Simulation summary

## ScIr2B2 (I4/mmm)
r2SCAN results
Bader partial charge averaged over Sc sites: 1.71 e
Bader partial charge averaged over Ir sites: -0.81 e
Bader partial charge averaged over B sites: -0.05 e

## luzonite Cu3AsS4
r2SCAN results
ωp: 0.31 eV
root mean square (RMS) electron velocity on the Fermi surface: 1.75 ×10⁵ m/s
ρλ: 935 ×10⁻¹⁶ Ω m²
min. plasma freq.: 0.31 eV
largest principal plasma frequency: 0.32 eV
ρ0λ along the best axis: 924 ×10⁻¹⁶ Ω m²

## Sr2MnRh4Ge3 (P-4m2)
r2SCAN results
volume scaling exponent of the magnetic moment: 0.29
B: 114 GPa

## ZrGeTeSe3 (Cmc2_1)
r2SCAN+rVV10 results
effective mass of electrons along the crystallographic a axis: 0.33 m_e
c-axis electron effective mass: 0.44 m_e
electron effective mass along b: 0.54 m_e

## CaLa4Y3Se8 (R-3m)
r2SCAN+rVV10 results
distance between the nearest yttrium and selenium atoms: 2.88 Å
distance between the nearest calcium and selenium atoms: 2.89 Å
distance between the nearest lanthanum and selenium atoms: 3.04 Å

## YCrTeO6 (P-31c)
r2SCAN+U results
electron effective mass in the ab plane: 1.2 m_e
c-axis electron effective mass: 1.4 m_e

## Pd5PtAg4 (P4/mmm)
r2SCAN results
atomic volume: 16 A^3/atom

## Ga2Te2S (Cc)
r2SCAN+rVV10 results
electron effective mass along b: 0.36 m_e
electron effective mass at 14° from the normal to the ab plane: 0.42 m_e
electron m* at 14° relative to the a axis: 0.72 m_e

## YbPdCu4 (F-43m)
r2SCAN results
CIE 1976 lightness: 81
CIE a*: -2
CIELAB b*: 6
CIELAB chroma C*: 6

## Zr4CuGa (I422)
r2SCAN results
distance between the nearest copper and gallium atoms: 2.47 Å
distance between the nearest zirconium and copper atoms: 2.89 Å

## Au8In3Ga2 (C2/m)
r2SCAN results
DOS at the Fermi level: 0.30 per eV per atom

## CaFe2Al (Pmma)
r2SCAN results
Bader partial charge averaged over Ca sites: 1.32 e
Bader partial charge averaged over Fe sites: -0.62 e
Bader partial charge averaged over Al sites: -0.08 e